First-principles data

Ti₂Si₃Ge in No. 5 by r²SCAN => mean distance from Si to its 10 nearest neighbours 2.695 Å, mean distance from Ge to its 10 nearest neighbours 2.697 Å
K2SBrCl5 in I4mm by PET-MAD-S 1.6+D3(BJ) (machine-learned potential) => energy of formation -1.25 eV/atom